DFT results

[r2SCAN] Mg2YSnN (space group P4/mmm), neutral Sn-on-Y antisite, 30-atom cell: electronic DOS in a window of about ±0.4 eV centered on the Fermi energy = 0.142 states/eV per atom
[HSEsol] trigonal V3TiC2P2 (space group P3m1, trigonal), neutral N interstitial defect (N_{i}), 32-atom simulation cell: electronic DOS in a window of about ±0.4 eV centered on the Fermi energy = 0.314 states/eV per atom
[LDA+U] BaCu2O2 (space group I41/amd): theoretical largest eigenvalue gap in the neighborhood of the Fermi level = 1.681 eV, theoretical occupied-unoccupied gap = 1.681 eV
[HSE06] tetragonal Pd2Ge(101) surface (space group I4/mmm, tetragonal), 13.3 Å slab: electronic DOS in a window of about ±0.2 eV centered on the Fermi energy = 0.225 states/eV per atom
[PBEsol] CuPbF6 (space group P-1), neutral Pb-on-Cu antisite, 32-atom cell: mean radial shift ⟨Δr⟩ of the defect's first neighbours (negative if inward) = 0.338 Å, maximum atomic displacement in the host lattice = 0.487 Å
[HISS] BaMgAgGa (space group R3m): electronic DOS in a window of about ±0.4 eV centered on the Fermi energy = 0.503 states/eV per atom
[LAK] orthorhombic SnHfGeSiO8 (space group Imm2, orthorhombic): effective mass of electrons = 0.33 m0
[r²SCAN+D3(BJ)+SOC] tetragonal V5Sb4(110) surface (space group I4/m, tetragonal), 13.8 Å slab: work function φ = 4.42 eV
[LDA] CoAl6Si2 (space group P31m), In substituting for Si, 1 in 12 (remark: doubtful: it includes the strain energy of another functional's geometry): substitutional energy = 0.83 eV
[r2SCAN] trigonal PdBaSbO6 (space group P312, trigonal), neutral O vacancy (V_{O}), 27-atom simulation cell: mean radial shift ⟨Δr⟩ of the defect's first neighbours (negative if inward) = 0.186 Å, maximum atomic displacement in the host lattice = 0.261 Å
[HSE06] tetragonal Pb4Se3Te(110) surface (space group P4/mmm, tetragonal), 9.3 Å slab: theoretical VBM–CBM gap = 1.10 eV
[r2SCAN] Ag2Cu3 (space group P4/nmm): heat of formation = 0.05 eV per atom